1. Sc4CSeS2 (Imma), Imma order with 46% unlike pairs: BLYP (remark: doubtful: it includes the strain energy of another functional's geometry) ΔE relative to the Cmmm configuration 60.14 meV per atom
2. C26H28N4O2 (P21/c, No. 14), at 0.5 gigapascals: ωB97X calculated Eg 6.82 eV
3. BaCrS2 (P4/nmm, No. 129), +3% isotropic strain within the (001) plane: TM density of states within about 0.2 eV of the Fermi energy 0.188 states/eV per atom, electron spin polarization in an energy window around EF 92.29 %, maximum atom-resolved spin moment 3.550 μB, strain energy per atom 19.32 meV per atom, average in-plane stress (tensile positive) 4.147 GPa
4. In5AlP5Bi (P3m1, No. 156): PBEsol+D3(BJ) density of states within about 0.4 eV of the Fermi energy 0.146 states/eV per atom
5. C6H11NO2 (Pna21), at 2 GPa: r2SCAN+D3(BJ) conduction-band effective mass 1.89 m₀
6. Ag3Cu4 (I4/mmm, No. 139): EAM (force field) (remark: doubtful: it relaxed to a cell whose proportions differ from the given one's by over 8%) stiffness matrix element C44 61.10 GPa, ν (Hill average) 0.373, polycrystalline longitudinal sound velocity 4.226 km s⁻¹, polycrystalline shear wave velocity 1.899 km s⁻¹, Debye temperature ΘD from the average sound velocity 264.4 K
7. BaPd2As2 (C2/m, No. 12), at 3 gigapascals: SOGGA average volume per atom 19.6 Å3/atom
8. H3CdSBr3 (P1, No. 1): rev-vdW-DF2 conduction-band effective mass 0.28 m₀
9. Mo3VS3Se5 (P3m1, No. 156): rev-vdW-DF2 formation energy from the elements -0.81 eV per atom
10. Ru4ZnGa5 (P4/mmm, No. 123): AM05 density of states within about 0.2 eV of the Fermi energy 0.579 states/eV per atom
11. C2I4O2Pt2 (C2/c, No. 15), -1.5% isotropic strain within the (001) plane: HSE06+D3(BJ) conduction-band effective mass 1.69 m₀
12. C7H3ClN2O2 (P-1, No. 2): DD-RSH-CAM calculated Eg 5.79 eV